PBE0-D3(BJ) predicts that the gas-phase reaction Ru(CO)4(CNMe) → Ru(CO)4 + CNMe (CNMe: methyl isocyanide) (remark: this method missed its lab check) has a ΔH_diss(298 K) of the bond of 168.9 kJ/mol and a reaction entropy at a temperature of 298 K and a pressure of 1 bar of 150 J/(mol K). optB88-vdW//rev-vdW-DF2 gives SiBrI* → SiI* + Br* on the Si/Ti-terminated C54-TiSi2(131) surface (lattice parameters a < b < c) (remark: not checked against measurements; a bond is so stretched that an adsorbate may be little more than its pieces; the surface itself rearranges) a reaction energy at infinite separation of the adsorbed species of 0.05 eV. ωB97X-D3(BJ) predicts that the transition state of the gas-phase ligand exchange MoH2Cp2 + Al(C2H5)3 → MoH(C2H5)Cp2 + AlH(C2H5)2 (via the spin-singlet route) has an imaginary-mode wavenumber (magnitude) of 493 cm⁻¹, a length of the additional Mo-Al bond between the two reactants of 3.21 Å, a Mo-Al Mayer bond order (extra bond between the reactants) of 0.18 and a Hirshfeld partial charge summed over the first reactant's atoms of 0.41 e. harmonic transition-state theory on optB88-vdW//rev-vdW-DF2 gives Si(CH3)(OH)* dissociation into SiCH3* and OH* on Ru(0001) (remark: the same calculation in rev-vdW-DF2 missed its lab check on barriers) a log10 k_fwd (s⁻¹) at 200 °C of 5.5, a log10 k_fwd (s⁻¹) at 300 °C of 6.8, a log10 k_fwd (s⁻¹) at 400 °C of 7.7 and a log10 of the reverse rate coefficient in s⁻¹ per surface site at 300 °C, for unit coverages of the reacting species of 8.1. HSE06 predicts that the H_{i}–Ge_{Ga} center in gallium nitride GaN (total magnetic moment 1 μB for q = +1 and 0 μB for q = 0, metastable configuration at q = +1) (remark: one charge is never the lowest (negative U); the pair isn't bound at some charges) has a (+1/0) defect level above the top of the valence band of 1.29 eV and a (+1/0) defect level below the bottom of the conduction band of 1.92 eV. HSE06 (partly with r2SCAN force constants) + T-matrix and Boltzmann transport gives Al_{Si} in β-Si3N4 (charge state -1, free-carrier scattering neglected, defect concentration 1 × 10²⁰ cm⁻³) (remark: the same calculation in r2SCAN missed its lab check on dopants that give free carriers; the defect's scattering is probably a little low; this method makes the pure crystal's conductivity far too high) a lattice thermal conductivity perpendicular to the c axis at 300 K of 118 W/mK and a lattice thermal conductivity along the c axis at 300 K of 251 W/mK. r2SCAN gives a Zn atom (bonded to 4 O; 3.62 Å from the defect) at interstitial H (charge +1; as a hydroxyl; nearest metals Zn at 2.4 Å, In at 2.5 Å, In at 2.7 Å, Ga at 3.0 Å and In at 3.0 Å) in amorphous indium gallium zinc oxide with an atomic ratio of In:Ga:Zn = 3:1:2 (remark: not checked against measurements; a learned potential made the glass; without the cell's charged background, about 0.2 eV higher per unit of positive charge; with the core hole its sign may differ) an initial-state chemical shift of the Zn 1s binding energy from its mean in the defect-free film of 0.25 eV and an initial-state chemical shift of the Zn 1s XPS binding energy from the same atom's defect-free value of -0.01 eV. ωB97M-V//ωB97X-D3(BJ) predicts that the gas-phase dissociation PhNHMe⁺ → Ph⁺ + NHMe (parent molecule: N-methylaniline) (remark: not checked against measurements) has a ΔE of dissociation at 0 K of 5.07 eV. rev-vdW-DF2//r2SCAN+rVV10 predicts that the etch step (*O)3SiH + HF(g) + NH3(g) → (*O)2SiHF + *OH + NH3(g) (HF breaking the Si-O back bond, with NH3 as the proton's relay) on α-cristobalite SiO2(101) with 4.9 Si-H per nm² (1.63 nm² cell) (remark: r2SCAN+rVV10 missed its lab check on barriers; a higher saddle may lie on the way; the saddle covers only a later part of the step) has an energy barrier from the adsorbed reactants to the transition state of 0.50 eV and a transition-state energy relative to the separated reactants of -0.39 eV. scalar-relativistic r2SCAN gives a pair of neutral N and Nb atoms in vacuum (lowest-energy state found, with respect to the isolated atoms) (remark: not checked against measurements) a V(r = 1 Å) of 32.83 eV, a V(r = 1.1 Å) of 15.84 eV, a V(r = 1.2 Å) of 5.824 eV, a V(r = 1.3 Å) of -0.071 eV, a V(r = 1.4 Å) of -3.441 eV and a V(r = 1.5 Å) of -5.191 eV. r2SCAN+rVV10 gives a Pca2_1 HfO2 (110) slab in vacuum (8 cation layers) (polar c direction, ε_∥ = -1.5% (biaxial), both faces bare) (remark: not checked against measurements; the k-mesh can miss a band edge) an EA (bulk band edge, mean of both faces) of 1.18 eV. HSE06 on r2SCAN geometries predicts that the Si vacancy at the 30° Shockley partial in Si [Fd-3m] (Burgers vector 1/6⟨112⟩, line along ⟨110⟩, glide plane (111), core structure: glide set, with its core atoms paired along the line, one defect per 15.4 Å of line) (remark: the same calculation in r2SCAN missed its lab check) has a binding energy to the dislocation (positive = attractive) at a Fermi level 0.16 eV above the VBM of 1.83 eV and a binding energy to the dislocation (positive = attractive) at a Fermi level 1.11 eV above the VBM of 1.43 eV. r2SCAN+rVV10 predicts that wurtzite AlN with Mg on 16.7% of the cation sites and Si on 16.7% of the cation sites (stress-free, one quasi-random Al32Mg8Si8N48 cell, uniform polarization reversal through the layered hexagonal structure) (remark: not checked against measurements) has a polarization switching barrier of 243.5 meV per formula unit, a reaction energy of polarization switching, E_final − E_initial, without dopant rearrangement of 1.0 meV per formula unit and a P_sp (half the switching charge along c) of 134.5 μC/cm². HSE06 predicts that the V_{Si}–V_{Ge} center in zinc-blende Si0.5Ge0.5 (an ordered alloy, charge -1, spin 1/2, about C1 symmetry, nucleus: Si with 4 Ge at 2.39 to 2.42 Å, 2.39 Å from the atom with the most spin) (remark: the ground state is unsure; sensitive to the k-mesh; the isotropic part lacks core polarization) has an isotropic hyperfine interaction with the ²⁹Si nucleus of -18.0 MHz and a silicon-29 dipolar hyperfine coupling constant (A∥ − A_iso)/2 of -4.83 MHz. HSE06 (relaxed in HSE06) gives interstitial H in amorphous In-Ga-Zn-O with an In:Ga:Zn atomic ratio of 1:3:6 (model 2 (154 atoms/cell)) (remark: a learned potential made the glass; the activation energy is too high, to judge by measurements) a percolation threshold energy for long-range hopping above the most stable site, charge state +1 of 1.30 eV. LAK on r2SCAN geometries predicts that an In atom (neighbours O at 2.04, 2.07, 2.12 and 2.14 Å; nearest metal In at 3.26 Å; 2.08 Å from the defect) with the most spin in its sphere at an O vacancy (charge +1; the missing O was bonded to 3 In; nearest metals In at 2.1 Å, In at 2.1 Å, In at 2.1 Å, Ga at 3.5 Å and In at 3.8 Å) in amorphous indium gallium zinc oxide with an atomic ratio of In:Ga:Zn = 3:1:1 (remark: not checked against measurements; a learned potential made the glass; the isotropic part lacks core polarization; this form is never the stable one in HSE06) has a Fermi contact term for ¹¹⁵In of 1148 MHz, a weakest principal hyperfine coupling to the indium-115 nucleus of 1098 MHz, a principal value of A(¹¹⁵In) with the second-largest magnitude of 1105 MHz and a strongest principal hyperfine coupling to the indium-115 nucleus of 1241 MHz.